Simulation summary

ZnCd3O4 in P-43m; PBEsol; V/N: 15.1 Å³/atom
Ba2Sc2Ag2SeS5 in Cm; r2SCAN; hole eff. mass (directional harmonic avg.): 0.555 m₀